Calculated properties

At the r²SCAN level, In3Al2P3As2 (space group R3m) (at 4 GPa) shows an electron effective mass of 0.36 mₑ.